Q: What does rev-vdW-DF2 give for the reaction cyclo[C(CH3)N(CH3)SiN(CH3)]* → SiN(C(CH3)(NCH3))(CH3)* on Ni/Si-terminated NiSi(010) (axes b < a < c) (remark: this method missed its lab check)?
A: The activation energy from the adsorbed reactant is 0.19 eV.